Simulation summary

compound & space group & case & theory & Voigt-Reuss-Hill Poisson ratio ν_VRH & speed of sound (longitudinal, polycrystalline) [km/s] & polycrystalline transverse sound velocity [km/s] & Debye temperature derived from elastic moduli [K] \\
\hline
ordered ZnSn0.5Ge0.5As2 & I-4 & superlattice period 1 + 1 & PET-OMAD-S (machine-learned potential) & 0.273 & 4.390 & 2.454 & 282.9 \\